Calculated properties

Crystal	Symmetry	Case	Theory	Result
Pd6SnSb (palladium tin antimonide)	P4/mmm	(211) face	DFT (r2SCAN)	surface energy 1.3 J/m²
Bi7O5F11	C2	-	DD-r²SCANH with spin-orbit coupling	excess of the least direct gap over the band gap by DD-r2SCANH 0.04 eV
Ti10O13	C2/m	(010) surface	DFT (r2SCAN)	adsorption energy of H by r2SCAN -0.228 eV
ScTm7Pb16Sb8O48 (11-1)	C2	-	DFT (r2SCAN)	surface energy 0.8 J/m²
YIn2Te4 (yttrium indium telluride)	R-3m	-	DFT (r2SCAN)	energy of formation -0.8 eV per atom
InCdSbTe (100)	Pmm2	-	band alignment in G0W0 (on r²SCAN's bands)	ionisation energy by G0W0 5.43 eV; electron affinity by G0W0 at the most stable face 4.82 eV
intermetallic CaPt4Ga2	I4/mmm	-	DFT (r2SCAN)	net moment 0.0 μB per atom
intermetallic Li2In	Cmcm	-	DFT (r2SCAN)	net moment 0.0 μB per atom
MnRuAs (manganese ruthenium arsenide)	P-62m	(11-22) face	DFT (r2SCAN)	surface energy 1.5 J/m²
pyrite-type MgTe2 (100)	-	-	DD-RSH-CAM, as a correction to r²SCAN	electron affinity by DD-RSH-CAM 3.54 eV; ionisation energy by DD-RSH-CAM at the most stable face 5.56 eV
KCuThS3 (potassium copper thorium sulfide)	Cmcm	-	hybrid DFT (HSE06)	net moment 0.0 μB per atom
Ba4Nb2O9 (barium niobium oxide)	P63/m	-	hybrid DFT (HSE06)	complexity factor of the electrons in HSE06 3.3; electron mass in HSE06, in the lightest direction 1.11 mₑ; electron mass in HSE06, in the heaviest direction 1.13 mₑ; least vertical distance from the electrons' band to the next, near its edge, in HSE06 0.01 eV; assured complexity factor of the electrons in HSE06 3.2; assured density-of-states mass of the electrons in HSE06 2.45 mₑ